Simulation summary

formula, space group, system, theory, remark, result
RbIn4, I4/mmm, r2SCAN structure, r²SCAN with spin–orbit coupling, -, mean Fermi velocity v_F 9.22 ×10⁵ m/s
a-SiO2 with an OH site density of 4.1 sites/nm², -, "reaction O-H* + WF6 → O-WF5* + HF, 1.45 nm² supercell", optB88-vdW//r²SCAN+rVV10, not checked against measurements; one patch of a glass that a learned potential made; the slab has a lower form, "reaction energy from the separated reactants to the adsorbed products 0.07 eV; reaction energy to the fully separated products, referenced to the separated reactants 0.09 eV; energy required to desorb the gaseous product 0.03 eV"